First-principles data

r2SCAN+rVV10 predicts that C8H6CaO5 in P2_1/c, No. 14 has an in-plane m_e* of 14 m₀, an n-type DOS effective mass of 11 m₀, a N_c at 300 K of 9.8e+20 cm⁻³, an energy offset of the second conduction band from the first of 0.00 eV, a hole effective mass m_h* of 17 m₀ and an in-plane hole mass of 24 m₀.

r2SCAN+rVV10 predicts that CaEuBr4 in P2/m, No. 10 has an in-plane m_e* of 0.65 m₀, an n-type DOS effective mass of 0.74 m₀, a N_c at 300 K of 1.6e+19 cm⁻³, an energy separation to the next conduction band of the same spin of 0.11 eV, an energy of the opposite-spin conduction band minimum above the CBM of 0.31 eV and a hole effective mass m_h* of 27 m₀.

r2SCAN+rVV10 predicts that ZnSeBr in P2/m has an in-plane m_e* of 0.57 m₀, an n-type DOS effective mass of 0.81 m₀, a N_c at 300 K of 1.8e+19 cm⁻³, an energy offset of the second conduction band from the first of 1.10 eV, a hole effective mass m_h* of 0.63 m₀ and an in-plane hole mass of 0.47 m₀.

r2SCAN+rVV10 predicts that ordered HfSe1.5S1.5 in Pm, No. 6 has an in-plane m_e* of 0.35 m₀, an n-type DOS effective mass of 1.4 m₀, a N_c at 300 K of 4.4e+19 cm⁻³, an energy offset of the second conduction band from the first of 0.36 eV, a hole effective mass m_h* of 0.50 m₀ and an in-plane hole mass of 0.35 m₀.